Calculated properties

According to DFT (r2SCAN), a Zn atom (neighbours O at 1.91, 1.92 and 2.08 Å; nearest metal Ga at 2.82 Å; 1.88 Å from the defect) at an O vacancy (charge +1; the missing O was bonded to 1 In, 1 Ga and 1 Zn; nearest metals In at 1.7 Å, Zn at 1.9 Å, Ga at 2.7 Å, Zn at 2.9 Å and Zn at 3.6 Å) in low-density amorphous InGaZnO4 (4.75 g/cm³) (remark: not checked against measurements; a learned potential made the glass; the isotropic part lacks core polarization; this form is never the stable one in HSE06) has an isotropic part of the ⁶⁷Zn hyperfine interaction of 221 MHz, a smallest-magnitude principal component of the zinc-67 hyperfine interaction of 211 MHz, a principal ⁶⁷Zn hyperfine coupling constant of intermediate magnitude of 214 MHz and a largest-magnitude principal value of the ⁶⁷Zn hyperfine tensor of 240 MHz.